Computed values

r²SCAN + spin-orbit coupling gives cesium strontium iodide [Cmcm] a valence-band spin splitting of 0.00 meV, a spin-splitting coefficient αVB of 0.00 eV Å, an energy separation of the spin-split conduction bands of 0.00 meV and a conduction-band spin-splitting coefficient α of 0.00 eV Å.
r²SCAN + spin-orbit coupling gives RbSiH5 [Ima2] a valence-band spin splitting of 0.00 meV and an energy separation of the spin-split conduction bands of 0.00 meV.
r²SCAN + spin-orbit coupling gives barium tellurate [P21/c] a valence-band spin splitting of 0.00 meV, a spin-splitting coefficient αVB of 0.00 eV Å, an energy separation of the spin-split conduction bands of 0.00 meV and a conduction-band spin-splitting coefficient α of 0.00 eV Å.
r²SCAN + spin-orbit coupling gives LiCl2 [P-1] a valence-band spin splitting of 0.00 meV, a spin-splitting coefficient αVB of 0.00 eV Å, an energy separation of the spin-split conduction bands of 0.00 meV and a conduction-band spin-splitting coefficient α of 0.00 eV Å.